First-principles data

C on Si's site near the interface of nitrided SiO2 on the polar faces of 4H-SiC, 1.1 Å into the 4H-SiC from interface 2, the C face, (000-1), of 4H-SiC against nitrided SiO2, at a site bonded to 2 C + 2 N by TASK (remark: one site in one model; includes a wider rearrangement of the stack; its rebonding leaves an atom further out short of a bond; the same calculation in HSE06 missed its lab check) => Fermi level above the 4H-SiC VBM at which charge states +1 and 0 have equal formation energy 0.51 eV